TiAs (space group P2₁3), (001) surface plane, 7.5 Å slab by HSE (remark: doubtful: it includes the strain energy of another functional's geometry) => E_surf 0.66 J/m²
Ta₂MoO₆ (space group P4₂/mnm), (001) surface plane, 8.5 Å slab by r2SCAN+rVV10 => E_surf 2.61 J/m²
LaRhAsO (space group P4/nmm), (100) surface plane, 4.1 Å slab by DFT-LDA (remark: doubtful: it includes the strain energy of another functional's geometry) => E_surf 1.20 J/m²
K₃Na₃Bi₂ (space group P3m1), (11-20) surface plane, 14.1 Å slab by r²SCAN => E_surf 0.31 J/m²
Gd₂Au₂Sn (space group P4/mbm), (100) surface plane, 3.9 Å slab by PBEsol+SOC => E_surf 1.22 J/m²
Ba₃Mg₂As₄ (space group C2/m), (010) surface plane, 6.8 Å slab by GGA-PBEsol => E_surf 0.79 J/m²
In₂GaPSb₂ (space group P3m1), (11-20) surface plane, 4.4 Å slab by GGA-PBEsol => E_surf 0.41 J/m²
Ag₃Cu (space group P-6m2), (11-20) surface plane, 4.2 Å slab by GGA-PBEsol => E_surf 1.23 J/m²
InAlBSb₃ (space group Cm), (010) surface plane, 4.2 Å slab by SevenNet-l3i5 (machine-learned potential) => E_surf 0.34 J/m²
TiNbMo2N4 (space group P-6m2), (11-20) surface, 5.7 Å film by r²SCAN => E_surf 2.53 J/m²
SrMg₂PtIn (space group I4mm), (100) surface plane, 8.7 Å slab by SOGGA (remark: doubtful: it includes the strain energy of another functional's geometry) => E_surf 0.89 J/m²
Ta₅Ru₆Cu (space group Immm), (001) surface plane, 13.1 Å slab by PET-OMat-S (machine-learned potential) => E_surf 2.32 J/m²